Computed values

Crystal & Symmetry & Case & Method & Remark & Result \\
\hline
Sc$_{4}$NiPd$_{2}$Zn & R$\bar{3}$m & - & DFT (PBEsol) & - & C33 173.9 GPa; C44 28.37 GPa; VRH Poisson's ratio 0.360; longitudinal wave velocity of the polycrystalline aggregate 5.006 km/s; polycrystalline shear wave velocity 2.339 km/s; Debye temperature Θ$_{D}$ from the average sound velocity 304.6 K \\
Ba$_{2}$SrCaS$_{4}$ & P2/m & - & DFT (r2SCAN) & - & cell parameter a 7.523 Å; b-axis length 4.344 Å; c 7.558 Å; density 3.781 g/cc; average distance from each atom to its closest neighbor 3.023 Å; lattice parameter β (conventional cell) 109.4 degrees \\
K$_{2}$PbBr$_{4}$ & C2/m & - & r²SCAN+rVV10 & doubtful: it includes the strain energy of another functional's geometry & enthalpy of formation -1.74 eV/atom \\
PrFeSiGe & Amm2 & -3% [001] uniaxial strain & DFT (PBEsol) & - & total magnetic moment per atom 0.47 μ_B/atom \\
YPd$_{2}$Pb$_{2}$ & I4/mmm & - & DFT (LDA) & - & volume per atom 22.4 Å^3/atom \\
Sc$_{2}$AsSb & R$\bar{3}$m & - & SCAN & doubtful: it includes the strain energy of another functional's geometry & enthalpy of formation -1.27 eV/atom \\
carbon dioxide & P4$_{2}$/mnm & - & SCAN & doubtful: it includes the strain energy of another functional's geometry & E − E(Pnma) -4.69 meV/atom \\
FePd$_{7}$ & Fm$\bar{3}$m & under biaxial strain of +2.25% in the (110) plane, other dimensions fixed & DFT (LDA) & - & total magnetic moment per atom 0.63 μ_B/atom \\